| formula | space group | system | theory | remark | result |
|---|---|---|---|---|---|
| Zn2CdSe3 | P3m1 | (11-20) surface, 4.1-Å-thick slab | PBEsol | - | E_surf 0.29 J m⁻² |
| Co2PtNi2Al5 | P4/mmm | - | r2SCAN+rVV10 | - | formation enthalpy -0.66 eV atom⁻¹ |
| In3Al2Sb5 | I-4m2 | (100) surface, 9.0 Å film | r2SCAN | - | E_vac − E_VBM 4.85 eV |
| Y2Pd4Sn | R-3m | (10-11) surface, 3.9 Å film | r2SCAN | - | work function φ 3.93 eV |
| Fe2K2Rb4O5 | Cm | Ni_Fe defect (site 1 of 2), 1 out of 4 | r2SCAN | - | a-axis lattice constant 6.946 Å; b-axis length 11.56 Å; c-axis length 6.867 Å; average nearest-neighbor distance at the 3-coordinate dopant site 1.835 Å; change in cell volume per atom -0.920 % |
| ordered Hg0.375Zn0.625S0.75Se0.25 | P3m1 | Au_Hg defect (site 3 of 3), 1 out of 9 | PET-MAD-S 1.6 (machine-learned potential) | - | substitution energy E_sub 0.80 eV |
| NbGeTe4 | Cmc21 | sheet, 1 layer | rVV10 | - | work function φ 4.61 eV |
| AlMoNb2C2 | P3m1 | - | r2SCAN | - | a-axis lattice constant 3.090 Å; c-axis length 19.02 Å |
| Ga2NAs | R3m | (11-20) surface, 7.2-Å-thick slab | PBEsol | - | electron affinity 4.41 eV |
| Ag3Pt | Pm-3m | (311) surface, 3.6-Å-thick slab | HSE03 | doubtful: it includes the strain energy of another functional's geometry | E_surf 1.14 J m⁻² |
| In2TlRbCl4 | P2/m | Cs_Rb defect, 1 out of 4 | PET-OMAD-S (machine-learned potential) | - | substitution energy E_sub -0.05 eV |
| PtPdCaGe2 | Cmme | As_Ge defect (5-fold site), 1 out of 12 | r2SCAN+SOC | doubtful: it includes the strain energy of another functional's geometry | substitution energy E_sub -0.28 eV |